* MoO2Cl2 on Si-precovered (17.7 nm⁻²), Si-terminated Mo3Si(110), periodic surface cell of 1.35 square nanometres: rev-vdW-DF2 (remark: the surface itself rearranges; the layer rearranges into a higher form than its reference, and a lower one may exist; an adsorbed state may be short-lived; the search may have missed a lower arrangement of the layer) Bader charge on the adsorbate (net) -2.38 e, ΔΦ_ads 0.32 eV, highest harmonic wavenumber of the adsorbate 678 cm⁻¹
* SiH3Cl adsorbed on Ni-terminated δ-Ni2Si(100) (axes b < a < c) precovered with 5.7 CO per nm², 1.05 nm² cell: rev-vdW-DF2 (remark: the layer rearranges into a higher form than its reference, and a lower one may exist; it may split as it lands) Bader charge on the adsorbate (net) 0.00 e, ΔΦ_ads 0.00 eV, highest harmonic wavenumber of the adsorbate 2190 cm⁻¹
* Cu(CH3CH(CH3)NC(CH2)NCH(CH3)CH3) adsorbed on Al/Cu-terminated η2-CuAl(001) (axes b < c < a): rev-vdW-DF2 Bader charge on the adsorbate (net) -1.87 e, adsorbate-induced work function change, one adsorbate per 1.48 nm² -0.63 eV, highest harmonic wavenumber of the adsorbate 3075 cm⁻¹
* AlH(CH3)2 adsorbed on Al-terminated γ-TiAl(110) precovered with 7.3 I per nm², periodic surface cell of 1.37 square nanometres: rev-vdW-DF2 (remark: the surface itself rearranges; the layer rearranges into a lower form than its reference; an adsorbed state may be short-lived; the layer has a lower arrangement that the search missed; the search may have missed a lower arrangement of the layer; may include a further rebuilding of the surface) Bader charge on the adsorbate (net) -0.06 e, ΔΦ_ads -0.12 eV, highest harmonic wavenumber of the adsorbate 3029 cm⁻¹
* Zr(MeCp)2(CH3) adsorbed on Si-terminated ZrSi2(021) (axes c < a < b): rev-vdW-DF2 Bader charge on the adsorbate (net) 0.00 e, adsorbate-induced work function change, one adsorbate per 1.53 nm² -1.41 eV, highest harmonic wavenumber of the adsorbate 3151 cm⁻¹
* acetic acid adsorbed on bare amorphous HfO2, 0.84 intact molecules per nm²: r2SCAN+rVV10 (remark: one small patch, and a learned potential made the glass; at best metastable, as a reacted form is lower in r2SCAN+rVV10) Bader charge on the adsorbate (net, positive for electron loss) -0.01 e, change in vacuum level on adsorption -0.47 eV
* H2 adsorbed on Al/Ni-terminated NiAl(110) precovered with 7.5 I per nm², 0.94 nm² cell: rev-vdW-DF2 Bader charge on the adsorbate (net) -0.01 e, ΔΦ_ads 0.00 eV, highest harmonic wavenumber of the adsorbate 4274 cm⁻¹
* C2H5 adsorbed on Mo(110) precovered with 5.3 I per nm², 1.12 nm² cell: rev-vdW-DF2 Bader charge on the adsorbate (net) -0.49 e, ΔΦ_ads -0.13 eV, highest harmonic wavenumber of the adsorbate 3023 cm⁻¹